First-principles data

DFT-r2SCAN predicts that Cu₄Se₃ [Fd-3m] has a shortest Cu–Se distance of 2.35 Å.
DFT-r2SCAN predicts that Ir2ZnB [P63/mmc] has a shortest Ir–B distance of 2.18 Å and a shortest Ir–Zn distance of 2.70 Å.
r2SCAN+rVV10 gives C₂₀H₂₀Br₄O₈ [P-1] a shortest C–H distance of 1.08 Å, a shortest C–O distance of 1.21 Å, a shortest C–C bond length of 1.35 Å and a shortest C–Br distance of 1.96 Å.
DFT-r2SCAN gives Co₃Pt₅ [P4/mmm] a shortest Co–Pt distance of 2.62 Å.